DFT results

## H-modified Mo(110) (14.3 H nm⁻² added to the bare surface), recoil ejection of Mo from the surface, one trajectory following a 8.582 eV push of Mo directly away from the surface along its normal, 10 Mo-Mo and 3 Mo-H bonds holding it, 1.08 Å beneath the uppermost atom, 0.84 nm² cell at 0 K
r2SCAN molecular dynamics results
instantaneous restoring force experienced by Mo at time 134.97 fs: 0.95 eV/Å
instantaneous restoring force experienced by Mo at time 176.77 fs: 0.46 eV/Å